{"formula": "alpha-quartz SiO₂", "case": "O-site Br, net spin 0 μB at charge +1 and 1 μB at charge 0", "xc": "r²SCAN + one-dimensional multiphonon theory with HSE06 coupling", "remark": "one vibration describes it poorly; such values missed their lab check badly, and real capture can be far faster", "direct multiphonon capture cross-section at 300 K (hole capture at charge 0) [cm²]": 3e-20}
{"formula": "β-Si3N4", "sg": "P63/m", "case": "Zn on Si's site, net spin 1 μB at charge +1 and 2 μB at charge 0", "xc": "HISS + one-dimensional multiphonon theory with HSE06 coupling", "remark": "the spin is unsure; a lower electronic state was found; one vibration describes it poorly; the carrier changes its orbital on the way; other routes probably dominate; such values missed their lab check badly, and real capture can be far faster", "direct multiphonon capture cross-section at 300 K (electron capture at charge +1) [cm²]": 1.8e-20}
{"formula": "4H-SiC", "case": "Si-site Be, on the hexagonal site of Si, net spin 1 μB at charge -1 and 0 μB at charge -2", "xc": "HISS + one-dimensional multiphonon theory with HSE06 coupling", "remark": "such values missed their lab check badly, and real capture can be far faster", "direct multiphonon capture cross-section at 300 K (electron capture at charge -1) [cm²]": 5e-22}
{"formula": "monoclinic HfO₂", "sg": "P2₁/c", "case": "Hf-site W, net spin 0 μB at charge +2 and 1 μB at charge +1", "xc": "r²SCAN + one-dimensional multiphonon theory with HSE06 coupling", "remark": "other routes probably dominate; such values missed their lab check badly, and real capture can be far faster", "direct multiphonon capture cross-section at 300 K (electron capture at charge +2) [cm²]": 2.3e-19}
{"formula": "hexagonal GaN", "case": "Mo interstitial defect, net spin 2 μB at charge +4 and 3 μB at charge +3, in a metastable form at charge +4", "xc": "r²SCAN + one-dimensional multiphonon theory with HSE06 coupling", "remark": "one charge would lose its carrier to a band; from an extrapolated curve; other routes probably dominate; such values missed their lab check badly, and real capture can be far faster", "direct multiphonon capture cross-section at 300 K (electron capture at charge +4) [cm²]": 3.9e-22}
{"formula": "alpha-Al₂O₃", "case": "Ir interstitial defect, net spin 0 μB at charge +3 and 1 μB at charge +2, in a metastable form at charge +2", "xc": "HISS + one-dimensional multiphonon theory with HSE06 coupling", "remark": "the same atoms are lower as another defect; from an extrapolated curve; other routes probably dominate; such values missed their lab check badly, and real capture can be far faster", "direct multiphonon capture cross-section at 300 K (electron capture at charge +3) [cm²]": 5e-18}
{"formula": "wurtzite ZnO", "case": "N interstitial defect, net spin 2 μB at charge +1 and 1 μB at charge 0", "xc": "HISS + one-dimensional multiphonon theory with HSE06 coupling", "remark": "other routes probably dominate; such values missed their lab check badly, and real capture can be far faster", "direct multiphonon capture cross-section at 300 K (electron capture at charge +1) [cm²]": 3.8e-17}
{"formula": "sinoite (Si₂N₂O)", "case": "H interstitial defect, net spin 1 μB at charge 0 and 0 μB at charge -1", "xc": "r²SCAN + one-dimensional multiphonon theory with HSE06 coupling", "remark": "one charge is never the lowest (negative U); one vibration describes it poorly; from an extrapolated curve; other routes probably dominate; near or past the s-wave limit, so it only shows fast capture; such values missed their lab check badly, and real capture can be far faster", "direct multiphonon capture cross-section at 300 K (hole capture at charge -1) [cm²]": 1e-13}
{"formula": "diamond cubic Si", "sg": "Fd-3m", "case": "N interstitial defect next to substitutional S, net spin 0 μB at charge +1 and 1 μB at charge 0", "xc": "r²SCAN + one-dimensional multiphonon theory with HSE06 coupling", "remark": "depends on the cell's size; from an extrapolated curve; near or past the s-wave limit, so it only shows fast capture; such values missed their lab check badly, and real capture can be far faster", "direct multiphonon capture cross-section at 300 K (electron capture at charge +1) [cm²]": 1.5e-13}
{"formula": "bixbyite In2O3", "sg": "Ia-3", "case": "Al on In's site, on the In site with 6 O neighbours at a mean 2.19 Å, net spin 1 μB at charge +1 and 0 μB at charge 0, in a metastable form at charge 0", "xc": "r²SCAN + one-dimensional multiphonon theory with HSE06 coupling", "remark": "other routes probably dominate; such values missed their lab check badly, and real capture can be far faster", "direct multiphonon capture cross-section at 300 K (electron capture at charge +1) [cm²]": 2.8e-18}
{"formula": "InGaZnO₄", "sg": "P2/m", "case": "Ga-site Re, with its cations ordered, net spin 1 μB at charge +3 and 2 μB at charge +2", "xc": "r²SCAN + one-dimensional multiphonon theory with HSE06 coupling", "remark": "from an extrapolated curve; other routes probably dominate; depends on where the coupling is taken; such values missed their lab check badly, and real capture can be far faster", "direct multiphonon capture cross-section at 300 K (electron capture at charge +3) [cm²]": 9.1e-17}
{"formula": "diamond-cubic Ge", "sg": "Fd-3m", "case": "monovacancy next to substitutional Bi, net spin 2 μB at charge -1 and 1 μB at charge -2", "xc": "r²SCAN + one-dimensional multiphonon theory with HSE06 coupling", "remark": "the spin is unsure; depends on the cell's size; from an extrapolated curve; other routes probably dominate; such values missed their lab check badly, and real capture can be far faster", "direct multiphonon capture cross-section at 300 K (hole capture at charge -2) [cm²]": 1.4e-24}
{"formula": "cubic InP", "sg": "F-43m", "case": "P-site Ga, net spin 1 μB at charge -1 and 0 μB at charge -2", "xc": "DD-r²SCAN + one-dimensional multiphonon theory with HSE06 coupling", "remark": "other routes probably dominate; such values missed their lab check badly, and real capture can be far faster", "direct multiphonon capture cross-section at 300 K (electron capture at charge -1) [cm²]": 1.3e-17}
{"formula": "monoclinic Ga₂O₃", "case": "Ga vacancy, on the Ga site with 4 O neighbours at a mean 1.84 Å, net spin 2 μB at charge +1 and 1 μB at charge 0", "xc": "DD-r²SCAN + one-dimensional multiphonon theory with HSE06 coupling", "remark": "the same atoms are lower as another defect; one charge is never the lowest (negative U); the host also self-traps holes; from an extrapolated curve; such values missed their lab check badly, and real capture can be far faster", "direct multiphonon capture cross-section at 300 K (hole capture at charge 0) [cm²]": 2.2e-18}
{"formula": "monoclinic ZrO₂", "case": "H interstitial defect, net spin 1 μB at charge 0 and 0 μB at charge -1, in a metastable form at charge 0", "xc": "HISS + one-dimensional multiphonon theory with HSE06 coupling", "remark": "one charge is never the lowest (negative U); one vibration describes it poorly; such values missed their lab check badly, and real capture can be far faster", "direct multiphonon capture cross-section at 300 K (electron capture at charge 0) [cm²]": 7.6e-17}
{"formula": "zinc-blende SiGe", "case": "vanadium interstitial defect, an ordered alloy, net spin 2 μB at charge +1 and 1 μB at charge 0, in a metastable form at charge +1", "xc": "HSE06 + one-dimensional multiphonon theory", "remark": "a lower electronic state was found; the spin is unsure; the carrier changes its orbital on the way; from an extrapolated curve; near or past the s-wave limit, so it only shows fast capture; such values missed their lab check badly, and real capture can be far faster", "direct multiphonon capture cross-section at 300 K (electron capture at charge +1) [cm²]": 2e-13, "direct multiphonon capture cross-section at 150 K (electron capture at charge +1) [cm²]": 3.5e-13, "direct multiphonon capture cross-section at 450 K (electron capture at charge +1) [cm²]": 1.4e-13, "direct multiphonon capture coefficient at 300 K (electron capture at charge +1) [cm³/s]": 4.2e-06, "activation energy of the capture cross-section near 300 K (electron capture at charge +1) [eV]": -0.02}
{"formula": "zinc-blende GaAs", "case": "Ga-site Ni, net spin 2 μB at charge -1 and 1 μB at charge -2", "xc": "HSE06 + one-dimensional multiphonon theory", "remark": "other routes probably dominate; such values missed their lab check badly, and real capture can be far faster", "direct multiphonon capture cross-section at 300 K (electron capture at charge -1) [cm²]": 5.6e-20, "direct multiphonon capture cross-section at 150 K (electron capture at charge -1) [cm²]": 5.8e-20, "direct multiphonon capture cross-section at 450 K (electron capture at charge -1) [cm²]": 5e-20, "direct multiphonon capture coefficient at 300 K (electron capture at charge -1) [cm³/s]": 2.7e-12, "activation energy of the capture cross-section near 300 K (electron capture at charge -1) [eV]": -0.01}
{"formula": "HfZrO4", "sg": "Pc", "case": "Mg on Hf's site, net spin 1 μB at charge -1 and 0 μB at charge -2", "xc": "DD-r²SCAN + one-dimensional multiphonon theory with HSE06 coupling", "remark": "one charge is never the lowest (negative U); the host also self-traps holes; from an extrapolated curve; near or past the s-wave limit, so it only shows fast capture; such values missed their lab check badly, and real capture can be far faster", "direct multiphonon capture cross-section at 300 K (hole capture at charge -2) [cm²]": 7.4e-13}
{"formula": "wurtzite AlN", "sg": "P63mc", "case": "Ge on N's site, net spin 2 μB at charge +3 and 3 μB at charge +2", "xc": "HSE06 + one-dimensional multiphonon theory", "remark": "one charge is never the lowest (negative U); a lower electronic state was found; one vibration describes it poorly; the repulsion is overstated; such values missed their lab check badly, and real capture can be far faster", "direct multiphonon capture cross-section at 300 K (hole capture at charge +2) [cm²]": 3e-19, "direct multiphonon capture cross-section at 150 K (hole capture at charge +2) [cm²]": 7.5e-21, "direct multiphonon capture cross-section at 450 K (hole capture at charge +2) [cm²]": 1.6e-18, "direct multiphonon capture coefficient at 300 K (hole capture at charge +2) [cm³/s]": 2.8e-12, "activation energy of the capture cross-section near 300 K (hole capture at charge +2) [eV]": 0.12}